- clean (110) surface of tantalum, C atom (bonded to 3 H and C; one of 2 alike) of intact adsorbed acetylacetone (enol), surface concentration Γ = 0.81 nm⁻²: r²SCAN on r²SCAN+rVV10 geometries ground-state partial charge on C from Bader analysis -0.01 e, QTAIM charge of C in the presence of the core hole, including the hole's charge -1.13 e, extra electrons in the adsorbate's Bader volumes with the core hole relative to the ground state (overestimate of charge transfer) 0.58